reaction WF$_{6}$* + Si* → WF$_{5}$* + SiF* on Si-terminated tetragonal WSi$_{2}$(112) | rev-vdW-DF2 (remark: DFT didn't follow the whole path) | W-F bond length in the transition state (breaking bond) 1.91 Å | d(F–Si) at the transition state for the incipient bond 3.31 Å | rigid-slab imaginary frequency at the first-order saddle point, given as a positive number 73 cm^-1 | net QTAIM charge on the adsorbate in the transition state -0.72 e | ZPVE correction to the forward barrier height 0.01 eV